According to DFT-r2SCAN, monoclinic SiMo<sub>4</sub>Ge<sub>7</sub> (space group Pm) (+1% biaxial strain in the (001) plane, other dimensions held) has a N(E) within ~0.4 eV of E<sub>F</sub> of 0.122 states/eV per atom, an energy difference ΔE with respect to the unstrained lattice of 3.868 meV/atom and an average of the two in-plane principal stresses (tension taken as positive) of 3.929 GPa.
At the DFT-PBE level, tetragonal VLiF<sub>4</sub> (space group I4<sub>1</sub>md) (remark: doubtful) shows a N(E) within ~0.4 eV of E<sub>F</sub> of 0.506 states/eV per atom and a near-E<sub>F</sub> spin polarization of 100 %.
According to optB88-vdW, Ti4S2Se3Te3 (space group P3m1) (on the lattice of Mo4S2Se3Te3) has a N(E) within ~0.4 eV of E<sub>F</sub> of 0.736 states/eV per atom.
At the r²SCAN+D3(BJ) level, δ3-MoN shows a N(E) within ~0.4 eV of E<sub>F</sub> of 0.365 states/eV per atom and a total energy with respect to the P63/mmc structure of -10.45 meV/atom.
According to DFT (LDA), rhombohedral NbVC<sub>2</sub> (space group R-3m) has a N(E) within ~0.4 eV of E<sub>F</sub> of 0.467 states/eV per atom.
According to DFT-PBEsol, monoclinic Nb<sub>2</sub>Zr<sub>3</sub>O<sub>10</sub> (space group C2/m) (-0.8% uniaxial strain along [100]) (remark: doubtful: the average over energy may be far from the value at the Fermi level itself, and can even change the other way) has a N(E) within ~0.4 eV of E<sub>F</sub> of 0.484 states/eV per atom.
At the DFT-PBEsol level, tetragonal Zr<sub>3</sub>MgSr<sub>4</sub>O<sub>10</sub> (space group I-4m2) (on the lattice of Sr4MgTi3O10) (remark: doubtful: the average over energy may be far from the value at the Fermi level itself, and can even change the other way) shows a N(E) within ~0.4 eV of E<sub>F</sub> of 0.251 states/eV per atom.
At the DFT-r2SCAN level, trigonal CoFe<sub>5</sub>Se<sub>6</sub> (space group P-3m1) (remark: doubtful: the cells may be in different spin or electronic states, so their differences needn't come from the stated change) shows a N(E) within ~0.4 eV of E<sub>F</sub> of 1.013 states/eV per atom, a near-E<sub>F</sub> spin polarization of -41.50 % and a largest atomic spin magnetic moment of 2.985 μB.
According to DFT-PBEsol, orthorhombic Co<sub>6</sub>Mn (space group Cmcm) (remark: doubtful) has a N(E) within ~0.4 eV of E<sub>F</sub> of 1.407 states/eV per atom, a near-E<sub>F</sub> spin polarization of -24.37 % and a largest atomic spin magnetic moment of 1.300 μB.
At the DFT (LDA) level, cubic Cr<sub>4</sub>NiMgO<sub>8</sub> (space group F-43m) (+2.4% biaxial strain in the (111) plane) (remark: doubtful) shows a N(E) within ~0.4 eV of E<sub>F</sub> of 0.610 states/eV per atom and a near-E<sub>F</sub> spin polarization of 15.38 %.
At the DFT (LDA) level, tetragonal RuTiO<sub>4</sub> (space group P-42<sub>1</sub>m) (+1% biaxial strain in the (100) plane, other dimensions held) shows a N(E) within ~0.4 eV of E<sub>F</sub> of 0.497 states/eV per atom, an energy difference ΔE with respect to the unstrained lattice of 3.727 meV/atom and an average of the two in-plane principal stresses (tension taken as positive) of 5.549 GPa.
According to DFT-PBE, CaTi4S8 (space group R-3m) (-2% uniaxial strain along [11-20]) has a N(E) within ~0.4 eV of E<sub>F</sub> of 0.449 states/eV per atom, an energy difference ΔE with respect to the unstrained lattice of 3.308 meV/atom and a longitudinal stress in uniaxial tension (+) or compression (−) of -2.409 GPa.